Computed values

1. PbSn2Mg2Te5 (space group I4mm, tetragonal), uniaxially strained by +1% along [110]: HSE06 calculated smallest direct gap 0.897 eV, strain-induced change in total energy 0.971 meV per atom, σ (uniaxial, tension positive) 1.013 GPa
2. CO2 (space group Pbcn, orthorhombic): vdW-DF2 effective mass of electrons 0.72 m_e
3. NbCoNi2Si5 (space group Imm2, orthorhombic): PET-OMat-S (machine-learned potential) atomic volume 13.9 A^3/atom
4. InAl5P2As4 (space group P3m1), at 0.5 GPa: DD-RSH-CAM calculated smallest direct gap 1.959 eV
5. HfTaTeSSe2 (space group Pm): HSE12 calculated electronic band gap 0.00 eV
6. YAuCu4 (space group F-43m, cubic): PBEsol (remark: doubtful) DOS within ~0.2 eV of EF 0.557 states/eV per atom
7. ordered Ga0.4Al0.6P (space group Cm, monoclinic): N12 median optical excitation energy 4.771 eV
8. Ni6AlTe2 (space group I4mm), +3% uniaxial strain along [001]: PBEsol atomic volume 14.1 A^3/atom
9. Kr (space group Fm-3m): r2SCAN+D3(BJ) atomic volume 46.3 A^3/atom
10. SrCd3Al2 (space group P6/mmm), on the lattice of SrAg3Al2: r2SCAN+SOC DOS within ~0.2 eV of EF 0.280 states/eV per atom
11. Zr3ZnP (space group Cmcm, orthorhombic): PBEsol (remark: without LO-TO splitting) ω_max(Γ) 452 1/cm
12. Ag7In (space group Fmmm, orthorhombic): MACE-MPA-0 (machine-learned potential) Hill-averaged shear modulus GH 22.29 GPa, polycrystalline Young's modulus (Hill) 60.87 GPa, isotropic Poisson ratio (VRH) 0.366, longitudinal sound speed in the polycrystalline material 3.282 km/s, S-wave velocity of the polycrystalline material 1.511 km/s, Debye temperature ΘD from the average sound velocity 191.7 K
13. ordered Ba2.5Sr0.5LaCd4 (space group I4/mmm, tetragonal): PBEsol heat of formation -0.30 eV atom⁻¹
14. PdCoNi6 (space group Pmm2, orthorhombic): PBEsol crystal density 9.770 g/cc, mean nearest-neighbour distance 2.443 Å, lattice parameter a 4.060 Å, unit cell dimension b 5.021 Å, unit-cell parameter c 4.315 Å, avg. NN distance at the Pd site (12 neighbors) 2.521 Å
15. SrAl2S4 (space group I422, tetragonal): r²SCAN calculated smallest direct gap 4.430 eV
16. HfPd2Cu (space group I4/mmm, tetragonal): TPSS calculated electronic band gap 0.00 eV
17. RbFeCl3 (space group Pm-3m, cubic), uniaxially strained by +0.75% along [001]: PBEsol magnetization M 0.00 μB/atom
18. ordered WS0.5SeTe0.5 (space group P3m1, trigonal), biaxially strained by -0.8% in the (0001) plane: r2SCAN+D3(BJ) atomic volume 20.7 A^3/atom
19. MnFe4PdCo2 (space group Pmmm, orthorhombic): PBEsol heat of formation 0.09 eV atom⁻¹
20. C5H4Cl2OS2 (space group C2/c): rVV10 calculated electronic band gap 2.68 eV
21. Fe3NiS6 (space group R-3, rhombohedral): PBEsol atomic volume 14.1 A^3/atom
22. K5AuAs2 (space group R-3m): MACE-MPA-0 (machine-learned potential) heat of formation -0.43 eV atom⁻¹
23. WSbBi (space group I4/mmm), +0.8% uniaxial strain along [001]: r2SCAN+rVV10 DOS within ~0.2 eV of EF 0.401 states/eV per atom, strain-induced change in total energy 0.159 meV per atom, σ (uniaxial, tension positive) 0.442 GPa
24. AgCeCu2 (space group P63/mmc): r²SCAN (remark: doubtful) atomic volume 18.5 A^3/atom